{"formula": "amorphous RuO2 film on Ru(0001) bearing 3.8 OH/nm² (model of the native oxide on Ru)", "case": "reaction Hf(NMe2)4 → C8H23HfN4* + H* (by C-H scission; Hf(NMe2)4 = tetrakis(dimethylamido)hafnium) at a full inhibitor layer of bis(dimethylamino)dimethylsilane (bound by SiMe2(NMe2)2 + H* → SiC4H12N* + C2H7N; 1.9 per nm²), surface cell area 1.57 nm²", "xc": "r²SCAN+rVV10", "remark": "one patch of a glass that a learned potential made", "Bader charge of the reacting Ru atom at the transition state [e]": 1.25, "Bader charge of the reacting O atom at the transition state [e]": -0.85, "Bader charge of the reacting C atom at the transition state [e]": 0.38, "Bader charge of the reacting H atom at the transition state [e]": 0.33}
{"formula": "ruthenium (0001) with 100% of its fcc hollows filled by adsorbed H", "case": "reaction Hf(NEtMe)4 → C12H31HfN4* + H* (by C-H scission; Hf(NEtMe)4 = tetrakis(ethylmethylamido)hafnium), surface cell area 1.01 nm²", "xc": "r²SCAN+rVV10", "remark": "crowded by its periodic images", "Bader charge of the reacting Ru atom at the transition state [e]": 0.19, "Bader charge of the reacting C atom at the transition state [e]": 0.69, "Bader charge of the reacting H atom at the transition state [e]": -0.12}
{"formula": "a-SiO2 slab with 4.1 surface OH per nm²", "case": "reaction O-H* + Ru(EtCp)(NC4H4) → O-Ru(EtCp)* + pyrrole (Ru(EtCp)(NC4H4) = (ethylcyclopentadienyl)(pyrrolyl)ruthenium) at a full inhibitor layer of (dimethylamino)trimethylsilane (bound by SiMe3(NMe2) + H* → SiC3H9* + C2H7N; 2.8 per nm²), surface cell area 1.45 nm²", "xc": "r²SCAN+rVV10", "remark": "one patch of a glass that a learned potential made; the slab has a lower form", "Bader charge of the reacting Ru atom at the transition state [e]": 0.70, "Bader charge of the reacting N atom at the transition state [e]": -1.23}
{"formula": "amorphous Al2O3 with 7.2 OH per nm², carrying the product of O-H* + Ru(C6H6)(chd) → O-Ru(C6H6)(chd·H)*", "case": "reaction Ru(C6H6)(chd·H)* + H2 → RuH(C6H6)* + chd·H2, 1.11 nm² cell", "xc": "r²SCAN+rVV10", "remark": "one patch of a glass that a learned potential made; the slab has a lower form", "Bader charge of the reacting Ru atom at the transition state [e]": 0.82, "Bader charge of the reacting C atom at the transition state [e]": -0.07}
{"formula": "bare Cu(110)", "case": "reaction Ru(tmm)(CO)3 → Ru(tmm)(CO)2* + CO* (Ru(tmm)(CO)3 = tricarbonyl(trimethylenemethane)ruthenium), 1.08 nm² cell", "xc": "r²SCAN+rVV10", "Bader charge of the reacting Ru atom at the transition state [e]": 0.47, "Bader charge of the reacting C atom at the transition state [e]": 0.81}
{"formula": "amorphous Si3N4 with 4.3 NH2 and 4.3 NH per nm², carrying the product of N-H* + Ru(cymene)(chd) → N-Ru(cymene)(chd·H)*", "case": "reaction Ru(cymene)(chd·H)* + H2 → Ru(chd·H)(H2)* + cymene (with the co-reactant's H-H bond parted), surface cell area 1.16 nm²", "xc": "r²SCAN+rVV10", "remark": "crowded by its periodic images; one patch of a glass that a learned potential made; the reference surface relaxed to a lower form; the saddle covers only part of the step; the slab has a lower form; the surface rearranged as it relaxed", "Bader charge of the reacting Ru atom at the transition state [e]": 0.81}
{"formula": "amorphous WO3 with 4.1 OH per nm² (a model of tungsten's native oxide), carrying the product of O-H* + Ru(C6H6)(chd) → O-Ru(C6H6)(chd·H)*", "case": "reaction Ru(C6H6)(chd·H)* + H2 → Ru(chd·H)(H2)* + C6H6 (with the co-reactant's H-H bond parted), surface cell area 1.46 nm²", "xc": "r²SCAN+rVV10", "remark": "an unconfirmed saddle; one patch of a glass that a learned potential made", "Bader charge of the reacting Ru atom at the transition state [e]": 0.91}
{"formula": "amorphous TiO2 (4.1 OH/nm²) after O-H* + RuCp2 → O-Ru(C5H5)* + CpH", "case": "reaction Ru(C5H5)* + H2 → RuH* + CpH, surface cell area 1.46 nm²", "xc": "r²SCAN+rVV10", "remark": "one patch of a glass that a learned potential made; the reference surface relaxed to a lower form", "Bader charge of the reacting Ru atom at the transition state [e]": 0.90}